| Compound | Space group | Functional | Electron effective mass for density of states calculations [m₀] | Conduction band effective density of states Nc at 300 K [cm^-3] | Energy separation to the next conduction band [eV] | Effective mass of holes [m₀] | mdh* [m₀] | Effective density of states for holes at T = 300 K [cm^-3] |
|---|---|---|---|---|---|---|---|---|
| Ag8SiTe6 | Pmn21 | r2SCAN+rVV10 | 0.25 | 3.1e+18 | 0.24 | 1.2 | 1.7 | 5.5e+19 |
| LaY3O6 | C2 | r²SCAN | 0.63 | 1.2e+19 | 0.55 | 5.8 | 7.3 | 4.9e+20 |
| Ca2ScTaO6 | P21/m | r²SCAN | 1.6 | 5e+19 | 0.02 | 1.4 | 2.4 | 9.1e+19 |
| Rb2PbMgCl6 | Fm-3m | r2SCAN+rVV10 | 1.3 | 3.8e+19 | 1.06 | 1.7 | 7.7 | 5.3e+20 |